Simulation summary

Co2V2O7 (space group C2/c, monoclinic) by r2SCAN+U → energy of formation -2.00 eV/atom